Task: estimate the SevenNet-0 (machine-learned potential) result for CoV3 (Pm-3n) (+1.6% biaxial strain in the (001) plane, other dimensions held).
Answer: strain energy E_s 7.617 meV/atom and mean in-plane normal stress in the tension-positive convention 5.774 GPa

Task: estimate the DFT (PBE) result for BaPbZr2O6 (Pmm2) (-2.4% uniaxial strain along [100]).
Answer: strain energy E_s 5.743 meV/atom and applied uniaxial stress (σ > 0 for tension) -4.981 GPa

Q: What does MACE-MPA-0 (machine-learned potential) give for Sn2HfGeO8 (Cmm2) (+3% uniaxial strain along [100], other dimensions held)?
A: The strain energy E_s is 11.35 meV/atom and the applied uniaxial stress (σ > 0 for tension) is 9.816 GPa.

Task: estimate the Tersoff (force field) result for 2H-SiGe (-1.6% biaxial strain in the (0001) plane).
Answer: strain energy E_s 6.829 meV/atom and mean in-plane normal stress in the tension-positive convention -3.329 GPa